{"compound": "h-BN", "space_group": "P63/mmc", "system": "Be on B's site next to C on B's site, at the measured lattice, charge -1, spin 1/2, about Cs symmetry, nucleus: B with 3 N at 1.40 to 1.48 Å, 2.54 Å from the atom with the most spin", "method": "PBEsol on HSE06 geometries", "¹¹B Fermi contact term A_iso [MHz]": 2.67, "axial part b of the boron-11 hyperfine tensor (where A∥ = a + 2b) [MHz]": 2.85, "¹¹B nuclear quadrupole coupling eQV_zz/h [MHz]": 3.05, "Voronoi spin population of the atom [electrons]": 0.045}
{"compound": "2-atom nickel cluster supported on β-Si3N4(10-10) bearing 4.5 NH2 and 4.5 NH per square nanometre", "system": "most favorable adsorption geometry found, cluster unreacted with the surface", "method": "HSE06+D3(BJ)//r2SCAN+rVV10", "remark": "the same calculation in r2SCAN+rVV10 missed its lab check; a lower flat form between the capping groups may have been missed; rests on an intact structure that is metastable against reacting with the surface", "Eb = (E_slab + n E_atom − E_cluster/slab)/n [eV]": 2.06}
{"compound": "reaction Ru(CH2CHCHCH2)(PhEt)* → Ru(PhEt)* + CH2CHCHCH2* on Ru(0001) precovered with 7.5 H per nm²", "system": "1.59 nm² cell, PhEt: ethylbenzene", "method": "rev-vdW-DF2", "remark": "the barrier may be far too high, as the path may not begin at the reactant's lowest pose; DFT didn't follow the whole path", "ZPE difference between transition state and initial state [eV]": -0.05}
{"compound": "amorphous In-Zn oxide (In:Zn = 1:5)", "system": "Zn atom (with a share of the trapped electrons; neighbours O at 1.95, 1.95 and 2.25 Å; nearest metal Zn at 2.35 Å; 2.14 Å from the defect) at an O vacancy holding one H (charge -1; as H on metal; the missing O was bonded to 1 In and 3 Zn; nearest metals Zn at 1.9 Å, Zn at 2.0 Å, Zn at 2.1 Å, In at 2.6 Å and Zn at 3.1 Å)", "method": "LAK ΔSCF on r2SCAN geometries", "remark": "not checked against measurements; a learned potential made the glass; metals trap two of the electrons, and in HSE06 such forms are almost never as stable as charge +1; without the cell's charged background, about 0.2 eV higher per unit of positive charge", "Zn 2p binding energy relative to the average for zinc in the defect-free film [eV]": 0.24}
{"compound": "fluorinated (-111) surface of monoclinic ZrO2 with 18.0 F atoms per nm²", "system": "reaction Zr(CH3)2* + F* + CH4(g) → Zr(CH3)3* + HF(g) at a top Zr atom (originally bonded to 6 F; already out on the surface, 6.4 Å from its lattice site), rebuilt surface geometry, in-plane cell area 1.33 nm²", "method": "ωB97M-V//r2SCAN+rVV10", "remark": "not checked against measurements; includes a rearrangement of the surface; the last uptake includes an O atom's return to its site; the surface has many rebuilt forms, and lower ones may exist; the surface is metastable, as it has a lower form", "reaction energy of the ligand's uptake [eV]": 2.42}
{"compound": "ZnO", "space_group": "P6_3mc, No. 186", "system": "hexagonal wurtzite, (0001)[1-100] shear superimposed on a constant hydrostatic tensile preload of 2 GPa, other stresses relaxed, stress and strain zeroed after preloading", "method": "RPBE", "true shear stress τ at γ = 1.4% [GPa]": 0.54, "true shear stress τ at γ = 3.5% [GPa]": 1.33, "true shear stress τ at γ = 7% [GPa]": 2.62, "true shear stress τ at γ = 10.5% [GPa]": 3.84, "true shear stress τ at γ = 14% [GPa]": 4.97, "true shear stress τ at γ = 17.5% [GPa]": 5.99}
{"compound": "baddeleyite-type HfO2", "system": "W_i, total magnetic moment 1 μB for q = +1 and 0 μB for q = 0", "method": "r²SCAN", "remark": "the spin is unsure; such barriers missed their lab check, and real ones can be far lower", "height of the crossing point above the initial-state minimum in the configuration coordinate diagram, electron capture at q = +1 [eV]": 0.01, "ΔEb for e⁻ capture (Marcus), initial charge state +1 [eV]": 0.01}
{"compound": "Mo(NH3)(PF3)4(ad) → Mo(NH2)(PF3)4(ad) + H(ad) on β-Mo2N(001) (Mo/N-terminated)", "method": "harmonic transition-state theory on optB88-vdW//rev-vdW-DF2", "remark": "the same calculation in rev-vdW-DF2 missed its lab check on barriers", "base-10 logarithm of the forward reaction rate constant in s⁻¹ at 200 °C": 6.5, "base-10 logarithm of the forward reaction rate constant in s⁻¹ at 300 °C": 7.5, "base-10 logarithm of the forward reaction rate constant in s⁻¹ at 400 °C": 8.2, "log10 of the backward rate constant in site⁻¹ s⁻¹ at 300 °C and unit coverages": -6.9}
{"compound": "the reactant complex of the gas-phase reaction MoO2(acac)2 + cyclo[NHSiH2NHSiH2] → MoO2(cyclo[NSiH2NHSiH2])(acac) + Hacac", "system": "singlet; second reactant: a molecular model of a silazane ring of two Si; surface modeled: silicon nitride; Hacac: acetylacetone (enol), acac: acetylacetonate", "method": "PBE0-D3(BJ)//ωB97X-D3(BJ)", "remark": "not checked against measurements; a structure keeps a stray imaginary mode", "ΔH(298 K) relative to separated reactants [kJ mol⁻¹]": -34.9}
{"compound": "alpha-SnO", "system": "Y_Sn–In_Sn pair, charge 0, atom: O with 3 Sn at 2.20 to 2.21 Å and 1 In at 2.34 Å, 2.3 Å from the defect", "method": "r²SCAN", "net Bader charge on O in the ground state [e]": -1.31, "Bader charge difference Δq of O (defective minus pristine crystal) [e]": 0.01}
{"compound": "amorphous ternary oxide containing indium and gallium in a mole ratio of 1 to 5", "system": "O atom (neighbours Ga at 1.85 Å (which has 5 O), Ga at 1.87 Å (4 O), Ga at 1.98 Å (5 O)), defect-free quenched configuration #5, spectral broadening 1 eV, measured ZnO peak used as the energy calibration standard", "method": "r2SCAN with a full core hole", "remark": "not checked against measurements; a learned potential made the glass", "O K-edge absorption cross section at the 1st of 2 peaks [Mb]": 1.01, "O K-edge XAS peak cross-section (peak 2 of 2) [Mb]": 0.76}
{"compound": "amorphous Ga-Zn oxide (Ga:Zn = 5:1)", "system": "O atom (bonded to 2 Ga; 3.60 Å from the defect) at an O vacancy (charge +2; the missing O was bonded to 2 Ga and 2 Zn; nearest metals Ga at 2.2 Å, Ga at 2.4 Å, Zn at 2.5 Å, Zn at 2.8 Å and Ga at 3.4 Å)", "method": "HSE06 on r2SCAN geometries", "remark": "such values missed their lab check; a learned potential made the glass", "electric quadrupole coupling constant C_Q of the O-17 nucleus [MHz]": 5.44}